MnB4O6N in I-4m2; r2SCAN; heat of formation: -2.23 eV per atom